First-principles data

Compound	Space group	Functional	Lowest optical-branch frequency at the BZ center (negative for an imaginary mode) [cm^-1]
ZnMgAsO4F	C2/c, monoclinic	SevenNet-0 (machine-learned potential)	-120.4